Compound  Space group  Case  Method  Remark  Result
cobalt monosilicide (CoSi)  P213, cubic  isolated 1.75 nm thick (100) slab, 32 atomic layers, both faces Co/Si-terminated and cut 0.87 Å above the next Co/Si layer, with 5.2 F atoms/nm² adsorbed in an ordered layer on the top face  RPBE on rescaled r²SCAN geometries  this method missed its lab check on elements' work functions  mean work function φ (upper and lower surfaces) 5.18 eV
intermetallic OsAl  Pm-3m, cubic  freestanding nanowire (growth direction [111], diameter 0.96 nm), 28 atoms per repeat, as Al14Os14  r²SCAN  this method missed its lab check on elements' work functions; magnetic here, unlike the bulk, perhaps spuriously  work function 4.88 eV
rhenium (Re)  P63/mmc, hexagonal  isolated 4.02 nm thick (0001) slab, 18 atomic layers  RPBE on rescaled r²SCAN geometries  this method missed its lab check on elements' work functions  work function 4.74 eV
tantalum nitride (TaN)  Fm-3m, cubic  freestanding nanowire (growth direction [111], diameter 0.65 nm), 24 atoms per repeat, as Ta12N12  PBEsol on rescaled r²SCAN geometries  this method missed its lab check on elements' work functions; partly reconstructed from the ideal cut; counted from a Fermi level inside its gap  work function 3.45 eV
an adlayer of Al(CH3) on Al/Cu-terminated θ-CuAl2(101)  -  1.41 nm² cell  rev-vdW-DF2  -  WF at 10.7 per nm² 4.26 eV; mean Bader charge per adsorbate at 10.7 per nm² 0.32 e
initially clean Au(111) after adsorption of 27.5 O atoms per nm²  -  0.87 nm² cell  RPBE//r²SCAN+rVV10  a rebuilt layer, which a real surface needn't reach; r2SCAN+rVV10 missed its lab check on level shifts  work function 6.43 eV; ΔΦ relative to the unmodified surface 1.43 eV
tungsten disilicide (WSi2)  I4/mmm, tetragonal  isolated 4.09 nm thick (110) slab, 18 atomic layers  r²SCAN  this method missed its lab check on elements' work functions  work function 4.20 eV
intermetallic Al3Hf  I4/mmm, tetragonal  freestanding nanowire (growth direction [001], diameter 0.94 nm), D022 structure, 36 atoms per repeat, as Al27Hf9  PBEsol on rescaled r²SCAN geometries  this method missed its lab check on elements' work functions; partly reconstructed from the ideal cut; a lower structure may have been missed  work function 4.10 eV
tantalum carbide (TaC)  Fm-3m, cubic  isolated 0.64 nm thick (111) slab, 5 atomic layers, both faces Ta-terminated  PBEsol on rescaled r²SCAN geometries  this method missed its lab check on elements' work functions  work function 4.95 eV
cobalt aluminide (CoAl)  Pm-3m, cubic  freestanding nanowire (growth direction [110], diameter 1.74 nm), 84 atoms per repeat, as Al42Co42  GGA-PBEsol  this method missed its lab check on elements' work functions  work function 4.37 eV
intermetallic Cu2Al3  P-3m1, trigonal  isolated 0.5 nm thick (0001) slab, 5 atomic layers, both faces Al-terminated and cut 0.95 Å above the next Cu layer  PBEsol on rescaled r²SCAN geometries  this method missed its lab check on elements' work functions  work function 4.36 eV
CHC adsorbed on Ir(100)  -  1.19 nm² cell  rev-vdW-DF2  the surface itself rearranges; a forced packing, past saturation  WF at 10.1 per nm² 4.26 eV; mean Bader charge per adsorbate at 10.1 per nm² -0.37 e